Calculated properties

When FrPd2S3 (space group R-3m, #166) is calculated with r2SCAN+rVV10, the electron mass (in the ab plane) is 0.40 m_e and the electron mass (along c) is 1.4 m_e.
When CaGa2Al (space group Pnma) is calculated with r2SCAN, the volume is 21.1 Å³ per atom.
We ran r2SCAN on Sc2Zn3Ga3 (space group Pmmm) and found that its states at the Fermi level per eV per atom of its element (Sc 3d) is 0.80, its states at the Fermi level per eV per atom of its element (Zn 3d) is 0.013, its states at the Fermi level per eV per atom of its element (Ga 4s) is 0.019 and its states at the Fermi level per eV per atom of its element (Ga 4p) is 0.28.
When Zn7O2(AsO6)(AsO4) (space group Imma, #74) is calculated with r2SCAN, the r2SCAN gap without the coupling is 1.39 eV.
We ran r2SCAN+rVV10 on CsPu2Cl6 (space group C2/m, #12) and found that its sizes of spin moments (with spin-orbit coupling, Pu) is 4.92 μB and its net spin moment (with spin-orbit coupling) is 10.71 μB per formula unit.
When LiAgZnF6 (space group P42nm, #102) is calculated with r2SCAN, the electron mass (along c) is 34 m_e.
When FeRh5Zn4 (space group P4/mmm, #123) is calculated with r2SCAN + SOC, the spin magnetisation is 0.41 T.
When Cu2P8Se3I2 (space group Pbcm, #57) is calculated with r2SCAN+rVV10, the mean Bader basin volume (Cu) is 15.0 Å³, the mean Bader basin volume (P) is 21.3 Å³, the mean Bader basin volume (Se) is 32.1 Å³ and the mean Bader basin volume (I) is 43.6 Å³.
When C18H16F4N2 (space group P-1, #2) is calculated with r2SCAN + SOC, the valence spin splitting is 0.00 meV, the valence spin splitting coefficient α is 0.00 eV Å, the conduction spin splitting is 0.00 meV and the conduction spin splitting coefficient α is 0.00 eV Å.
When BaPt2Ga (space group R-3m, #166) is calculated with r2SCAN, the width of hyperbolic range is 0.35 eV and the mean interband ε2 from 800 to 2500 nm is 27.
We ran r2SCAN+U on MnCrSnO6 (space group P42nm, #102) and found that its mean electron mass is 16.00 electron masses.
When RbHgBrCl2 (space group Cmcm, #63) is calculated with HSE06, the calculated least direct gap is 3.07 eV, the calculated band gap with spin-orbit coupling is 2.80 eV and the calculated least direct gap with spin-orbit coupling is 2.95 eV.
When Ba2VO4 (space group P21/c, #14) is calculated with r2SCAN+U, the elastic constant (C44) is 30.1 GPa, the elastic constant (C55) is 32.2 GPa, the elastic constant (C66) is 36.0 GPa, the elastic constant (C15) is -14.5 GPa, the elastic constant (C25) is -3.1 GPa and the elastic constant (C35) is -1.3 GPa.
We ran r2SCAN on Mg3Ni2IrIn3 (space group P-62m) and found that its permittivity at 633 nm (ε1) is -4.0 and its permittivity at 633 nm (ε2) is 15.
When CdZn(SCN)4 (space group I-4, #82) is calculated with r2SCAN shifted to the HSE06 gap, the onset of direct absorption at 1 per μm is 4.86 eV, the calculated onset above band gap is 0.18 eV, the onset of direct absorption at 10 per μm is 4.98 eV, the direct absorption at 589 nm is 0.00 per μm and the efficiency of an ideal solar cell 0.5 μm thick by direct absorption is 0.0 %.
We ran r2SCAN+rVV10 on Na2Y2UTe6 (space group C2/m, #12) and found that its net moment is 0.00 μB per atom.